Calculated properties

Sr3Ag2 (R-3), r2SCAN structure / r2SCAN with spin–orbit coupling / specific Sharvin conductance, (0001) plane: 0.266 ×10¹⁵ S/m² / specific Sharvin conductance, (10-10) plane: 0.218 ×10¹⁵ S/m² / specific Sharvin conductance, (11-20) plane: 0.220 ×10¹⁵ S/m² / specific Sharvin conductance, (10-11) plane: 0.232 ×10¹⁵ S/m²
Li2PtIn (F-43m), r2SCAN structure / HSE06 + Boltzmann transport with a constant mean free path (remark: not checked against measurements) / transverse orbital magnetoresistance Δρ/ρ at Bλ = 100 T nm (averaged over three axes): 0.37 % / transverse orbital magnetoresistance Δρ/ρ at Bλ = 1000 T nm (averaged over three axes): 17 % / longitudinal orbital MR (three-axis average, field × mean free path = 100 T nm): 0.19 % / longitudinal orbital MR (three-axis average, field × mean free path = 1000 T nm): 6.7 %
polar o-phase (Pca21) ZrO2 containing uncompensated O vacancies at a site concentration of 1.56%, (001) film at 0% biaxial strain, Zr32O63 cell, single domain, axis 1 the long one and 3 along the polarization as counted from fluorite / PBEsol (remark: not checked against measurements) / elastic tensor component C11: 365 GPa / elastic tensor component C22: 367 GPa / elastic tensor component C33: 345 GPa / elastic tensor component C23: 121 GPa / elastic tensor component C13: 112 GPa / elastic tensor component C12: 147 GPa
gas-phase electron-impact dissociative ionization e + HfH2F → HfH2⁺ + F + 2e / B2GP-PLYP-D3(BJ)//ωB97X-D3(BJ) (remark: not checked against measurements; a structure keeps a stray imaginary mode) / minimum energy thermochemically required for the reaction at 0 K: 14.11 eV
[Fe(C3H4N2)(OH)(H2O)4]⁺ dissolved in water, octahedral, quintet, ligand bound by 1 ring N, protonated at ring N; ligand, in any protonation state: imidazole / B3LYP-D4/C-PCM with no outer waters / r(Fe–N_ring): 2.139 Å / bond distance between iron and the hydroxyl oxygen: 1.965 Å / shortest Fe–O(aqua) bond length: 2.194 Å / longest Fe–OH2 bond length: 2.393 Å
low-density a-InGaZnO4 (ρ = 5.24 g/cm³), O atom (neighbours Zn at 1.93 Å (which has 4 O), In at 2.01 Å (3 O), In at 2.12 Å (5 O); 2.68 Å from the defect) at an O vacancy (charge +1; the missing O was bonded to 3 In and 1 Zn; nearest metals In at 1.6 Å, In at 2.0 Å, In at 2.8 Å, Zn at 2.8 Å and Zn at 3.3 Å) / LAK on r2SCAN geometries (remark: not checked against measurements; a learned potential made the glass; this form is never the stable one in HSE06) / isotropic component of the ¹⁷O hyperfine tensor: -45.0 MHz / smallest-magnitude principal value of the ¹⁷O hyperfine tensor: -28.1 MHz / intermediate-magnitude principal component of the oxygen-17 hyperfine interaction: -28.7 MHz / ¹⁷O hyperfine principal value (largest in magnitude): -78.1 MHz
α-cristobalite SiO2(101) with 2.4 -OSi(CH3)3 nm⁻² and 2.4 OH nm⁻², etch step (*O)Si(CH3)3 + HCl(g) → (*O)SiCl(CH3)2 + CH4(g) (HCl replacing CH3), 1.63 nm² cell / transition-state theory on ωB97M-V//r2SCAN+rVV10 with a CCSD(T) cluster correction (remark: r2SCAN+rVV10 missed its lab check on barriers) / log10(rate/s⁻¹) per free site, from the gas at 1 Torr and 25 °C: -25.0 / log10(rate/s⁻¹) per free site, from the gas at 1 Torr and 250 °C: -13.3 / log10(rate/s⁻¹) per free site, from the gas at 1 Torr and 600 °C: -7.0 / common logarithm of the elementary-step rate constant in s⁻¹ at 25 °C, referenced to the adsorbed state: -22.2 / common logarithm of the elementary-step rate constant in s⁻¹ at 250 °C, referenced to the adsorbed state: -7.5 / common logarithm of the elementary-step rate constant in s⁻¹ at 600 °C, referenced to the adsorbed state: 0.3
gas-phase dissociative ionization e⁻ + TiCl4(NMe3) → TiCl4⁺ + NMe3 + 2 e⁻ / B2GP-PLYP-D3(BJ)//ωB97X-D3(BJ) (remark: not checked against measurements) / minimum energy thermochemically required for the reaction at 0 K: 12.08 eV
bulk ZnO (P63mc) in which lutetium occupies 2.78% of the zinc positions (impurity density 1.2×10²¹ cm⁻³), periodic array of neutral dopants, at the undoped r2SCAN lattice, no spin-orbit coupling / TASK on r2SCAN geometries (remark: not checked against measurements) / εF − εc for the undoped host with a jellium background at matched electron concentration: 1.150 eV
β-ZrF4(100) bearing one additional ZrF4 unit, reaction Zr* + 4 F* + C2H6(g) → ZrF3(C2H5)(g) + HF(g) at the added Zr atom (originally bonded to 6 F), 1.54 nm² cell / ωB97M-V//r2SCAN+rVV10 (remark: r2SCAN+rVV10 missed its lab check on which materials etch) / overall energy of reaction per atom etched: 4.45 eV
OH-terminated amorphous HfO2 (6.7 OH nm⁻²), reaction O-H* + HfCp(NMe2)3 → O-Hf(C5H5)(NMe2)2* + HNMe2 (HfCp(NMe2)3 = (cyclopentadienyl)tris(dimethylamido)hafnium) at a full inhibitor layer of trimethoxy(propyl)silane (bound by Si(nPr)(OMe)3 + H* → SiC5H13O2* + CH4O; 2.5 per nm²), 1.19 nm² cell, gas at 10 Pa / transition-state theory on optB88-vdW//r2SCAN+rVV10 (remark: not checked against measurements; from a constrained structure, not a true saddle; one patch of a glass that a learned potential made; with estimated vibrations) / log10[k(250 °C)/s⁻¹] for the adsorbed precursor state reacting: -31.6
gaseous AuBr, name: gold monobromide / ωB97M-V without VV10//ωB97X-D3(BJ) (remark: not checked against measurements) / mean static electronic polarizability ⟨α⟩: 8.00 Å3